With rev-vdW-DF2, we obtain for the reaction Sc(cyclo[CCHCHCHCH])(Cp)* → Sc(Cp)* + cyclo[CCHCHCHCH]* on Al/Sc-terminated Al3Sc(111) (remark: this method missed its lab check; DFT didn't follow the whole path) a barrier height from the adsorbed reactant to the transition state of 1.02 eV.

With optB88-vdW//rev-vdW-DF2, we obtain for the reaction CH3CH(CH2)NCHCNC(a) → CH3C(CH2)NCHCNC(a) + H(a) on δ-Ni2Si(100), Ni termination, b < a < c axis convention (remark: the same calculation in rev-vdW-DF2 missed its lab check) a barrier height from the adsorbed reactant to the transition state of 0.90 eV.

With RPBE//rev-vdW-DF2, we obtain for Rh(CO)3* → Rh(CO)2* + CO* on Rh(111) a barrier height from the adsorbed reactant to the transition state of 0.09 eV.

With optB88-vdW//rev-vdW-DF2, we obtain for the transformation of surface-bound MoO(NH2)Cl into surface-bound MoO(HCl)(NH) on the Mo/N-terminated (001) facet of β-phase Mo2N (remark: the same calculation in rev-vdW-DF2 missed its lab check) a barrier height from the adsorbed reactant to the transition state of 3.00 eV.

With r2SCAN+rVV10//rev-vdW-DF2, we obtain for dissociation of adsorbed SiH2Br into SiHBr* and H* on Si-terminated t-MoSi2(112) (tetragonal) (remark: the same calculation in rev-vdW-DF2 missed its lab check) a barrier height from the adsorbed reactant to the transition state of 0.64 eV.

Calculations on IrCl(CO)2* → IrCl(CO)* + CO* on Ir(111) with rev-vdW-DF2 (remark: this method missed its lab check) yield a barrier height from the adsorbed reactant to the transition state of 0.41 eV.

Calculations on the reaction CH3OH* → CH2OH* + H* on Al-terminated θ-CuAl2(001) with optB88-vdW//rev-vdW-DF2 (remark: the same calculation in rev-vdW-DF2 missed its lab check) yield a barrier height from the adsorbed reactant to the transition state of 1.64 eV and an ETS relative to the gas-phase reactant of 0.82 eV.

Calculations on the reaction Ru(Me-amd)2(CO)2* → Ru(Me-amd)(CO)2* + Me-amd* on Ru/Si-terminated CsCl-type RuSi(110) (Me-amd: N,N'-dimethylacetamidinate) with optB88-vdW//rev-vdW-DF2 (remark: the same calculation in rev-vdW-DF2 missed its lab check; DFT didn't follow the whole path) yield a barrier height from the adsorbed reactant to the transition state of 0.39 eV and an ETS relative to the gas-phase reactant of -0.71 eV.

Calculations on scission of surface-bound CCCC into surface-bound CCC and a carbon adatom on the Si termination of NbSi2(10-12) with r2SCAN+rVV10//rev-vdW-DF2 (remark: the same calculation in rev-vdW-DF2 missed its lab check; the surface itself rearranges) yield a barrier height from the adsorbed reactant to the transition state of 1.63 eV.

With r2SCAN+rVV10//rev-vdW-DF2, we obtain for the reaction SiH3OC(CH3)(CHC(CH3)(O))* → SiH2OC(CH3)(CHC(CH3)(O))* + H* on Co(0001) (remark: the same calculation in rev-vdW-DF2 missed its lab check; a lower, chelated state may have been missed; the path may rise further; it probably has a faster way to split; only an estimate, as no saddle converged; further bonds break past the saddle) a barrier height from the adsorbed reactant to the transition state of 0.27 eV.

With rev-vdW-DF2, we obtain for the bond-breaking step that turns adsorbed SiCl2 into adsorbed SiCl plus chlorine adatom on Ni/Si-terminated NiSi(111) (remark: this method missed its lab check) a barrier height from the adsorbed reactant to the transition state of 0.35 eV and an ETS relative to the gas-phase reactant of -2.05 eV.

Calculations on RuF4* dissociation into RuF3* and F* on Al-terminated RuAl(100) with 4.7 preadsorbed I atoms per nm² (surface cell area 1.07 nm²) with r2SCAN+rVV10//rev-vdW-DF2 (remark: the same calculation in rev-vdW-DF2 missed its lab check on clean surfaces' barriers; the layer rearranges into a higher form than its reference, and a lower one may exist) yield a barrier height from the adsorbed reactant to the transition state of 0.95 eV, a reverse activation barrier from the separately adsorbed products of 1.74 eV and a transition-state energy relative to that on the clean surface, both referenced to the gas phase of 1.55 eV.

Calculations on CH2CCHCCH* → CH2CCH* + CHC* on Mo(111) with RPBE//rev-vdW-DF2 yield a barrier height from the adsorbed reactant to the transition state of 0.61 eV and an ETS relative to the gas-phase reactant of -3.08 eV.

Calculations on the reaction CHCHCH* → CHCHC* + H* on Hf/N-terminated HfN(100) with RPBE//rev-vdW-DF2 (remark: the program warned about an electronic state; a much lower path may exist) yield a barrier height from the adsorbed reactant to the transition state of 1.80 eV.

With r2SCAN+rVV10//rev-vdW-DF2, we obtain for the fragmentation of surface-bound SiI3N(CH3)2 into N(CH3)2 and SiI3 adsorbates on ZrSi2(021) (Si as the terminating layer, unit cell edges c < a < b) (remark: the same calculation in rev-vdW-DF2 missed its lab check; the path may rise further; only an estimate, as no saddle converged) a barrier height from the adsorbed reactant to the transition state of 0.07 eV and an ETS relative to the gas-phase reactant of -0.91 eV.

With rev-vdW-DF2, we obtain for the surface reaction CH3CH2I_ads → C2H5_ads + I_ads on single-crystal Ru(0001) (remark: this method missed its lab check; further bonds break past the saddle) a barrier height from the adsorbed reactant to the transition state of 0.10 eV and an ETS relative to the gas-phase reactant of -1.33 eV.